RPBE on r²SCAN geometries gives Bi_Ti substitutional defect in amorphous Ti38B25N37 (sample mean, one value per site) (remark: not checked against measurements; a learned potential made the glass; some hops differ from the host atom's; only 2 sites gave a value; sites were chosen for an easy hop of the host's atom) a dopant–vacancy pair binding energy, adjacent Ti vacancy, positive if attractive of 0.59 eV and a ΔQ relative to Ti self-diffusion (ΔEm − Eb, vacancy mechanism, Eb > 0 for attraction) of -1.28 eV.
PBEsol on r²SCAN geometries gives Ga_Ti substitutional defect in amorphous Ru50Ti50 (sample mean, one value per site) (remark: not checked against measurements; a learned potential made the glass; only 1 site gave a value; sites were chosen for an easy hop of the host's atom) a dopant–vacancy pair binding energy, adjacent Ti vacancy, positive if attractive of 0.11 eV and a vacancy-mediated migration barrier into an adjacent Ti vacancy of 0.95 eV.
RPBE on r²SCAN geometries gives La_Ti substitutional defect in amorphous TiN (sample mean, one value per site) (remark: not checked against measurements; a learned potential made the glass; some hops differ from the host atom's; sites were chosen for an easy hop of the host's atom) a dopant–vacancy pair binding energy, adjacent Ti vacancy, positive if attractive of 1.17 eV and a ΔQ relative to Ti self-diffusion (ΔEm − Eb, vacancy mechanism, Eb > 0 for attraction) of -1.60 eV.